First-principles data

Task: estimate the GGA-PBEsol result for Cr diffusing interstitially in wurtzite GaN (path: the lowest for long-range travel within one plane, charge +3) (remark: the supercell may bias an open shell's anisotropy; not checked against measurements).
Answer: biaxial strain sensitivity of the activation energy for migration, (001) plane, tension positive -24 meV/%, lowest (signed) strain coefficient of the migration energy among orientations, under uniaxial tension along [100] -41 meV/% and max. dE_m/dε over orientations (uniaxial stress ∥ [100], tensile ε > 0) 30 meV/%

Task: estimate the HSE result for Co diffusing interstitially in ordered Hf0.5Zr0.5O2 (space group Pc, No. 7) (an ordered alloy, path: the lowest for long-range travel along one line, charge 0) (remark: a rival form or path lies close; the supercell may bias an open shell's anisotropy; not checked against measurements).
Answer: biaxial strain sensitivity of the activation energy for migration, (001) plane, tension positive -117 meV/% and dE_m/dε (uniaxial stress ∥ [100], tensile ε > 0) -52 meV/%

Q: What does GGA-PBEsol give for Ni diffusing interstitially in β-Ga2O3 (path: the lowest for long-range travel along one line, charge +2) (remark: a rival form or path lies close; the supercell may bias an open shell's anisotropy; not checked against measurements)?
A: The biaxial strain sensitivity of the activation energy for migration, (001) plane, tension positive is -56 meV/% and the dE_m/dε (uniaxial stress ∥ [100], tensile ε > 0) is -34 meV/%.